Calculated properties

V2C [Pbcn], (111) surface
functional: r²SCAN
γ_surf: 3.04 J/m²